Calculated properties

According to PBE0-D3(BJ)/SMD//B3LYP-D4 with 12 explicit outer waters, the aqueous redox couple [MoO3F(H2O)2]⁻/[MoOF(OH)3(H2O)]⁻, written as [MoO3F(H2O)2]⁻ + H⁺ + e⁻ ⇌ [MoOF(OH)3(H2O)]⁻ (remark: the method's mean absolute error on like measurements is 0.19 V) has an E⁰ vs. standard hydrogen electrode of 0.08 V.

At the r²SCAN with HSE06 band edges level, the Sc_Si defect in hafnon (HfSiO4) (under the most favourable growth conditions for the dopant, Δμ_Sc = -8.01 eV and Δμ_Si = -7.1 eV relative to the elemental phases) (remark: not converged with the cell's size; not checked against measurements) shows a formation energy in the +2 charge state with the Fermi level at the valence band maximum of 2.09 eV, a formation energy in the -1 charge state with the Fermi level at the valence band maximum of 5.54 eV and a defect formation energy with EF halfway between the VBM and CBM of 1.92 eV.